rev-vdW-DF2 run on CY2 electride (space group No. 166) finished: min. optical phonon freq. at Γ (imag. as negative) = 128.7 1/cm